Simulation summary

* hydroxylated monoclinic HfO2(001), with 7.6 bridging OH per nm², then modified (OH replaced by F: 0.9 per nm²), recoil ejection of F from the surface, kick along the outward normal to the F atom, which has 2 F-Hf bonds to the surface and lies 0.60 Å below the highest atom, 1.06 nm² cell at 0 K: r2SCAN+rVV10 on r2SCAN geometries (remark: not checked against measurements) energy required to fully detach neutral F without re-optimisation of any atomic positions 7.40 eV
* H/Si(111) (initially one H atop each surface Si) with 7.8 × 10¹⁴ cm⁻² of the H replaced by Br, recoil ejection of SiBr from the surface, kick along the outward normal to the group SiBr as a whole, which has 3 Si-Si bonds to the surface and whose Si lies 2.23 Å below the highest atom, 1.15 nm² cell at 0 K: PBEsol on r2SCAN geometries (remark: the same calculation in r2SCAN missed its lab check on differences between elements' cohesive energies) frozen-geometry removal energy E_rem of neutral SiBr 5.89 eV
* N/Mo(110) at a coverage of 4.8 atoms/nm², recoil ejection of N from the surface, kick along the outward normal to the N atom, which has 3 N-Mo bonds to the surface and is outermost, 0.84 nm² cell at 0 K: PBEsol on r2SCAN geometries (remark: the same calculation in r2SCAN missed its lab check on differences between elements' cohesive energies) energy required to fully detach neutral N without re-optimisation of any atomic positions 7.94 eV
* α-cristobalite SiO2(101) with 4.9 OCH3 per nm², recoil ejection of O from the surface, kick along the outward normal to the O atom, which has 2 O-Si bonds to the surface and lies 3.31 Å below the highest atom, 1.63 nm² cell at 0 K: RPBE on r2SCAN geometries (remark: not checked against measurements) energy required to fully detach neutral O without re-optimisation of any atomic positions 8.76 eV
* (100) face of Si0.5Ge0.5, 2×1 reconstructed and covered with one hydrogen per dimer atom, after gaining 2.4 HF units per square nanometer, recoil ejection of SiH2 from the surface, kick along the outward normal to the group SiH2 as a whole, which has 2 Si-Ge bonds to the surface and whose Si lies 2.95 Å below the highest atom, 1.22 nm² cell at 0 K: r2SCAN+rVV10 on r2SCAN geometries (remark: not checked against measurements) frozen-geometry removal energy E_rem of neutral SiH2 4.96 eV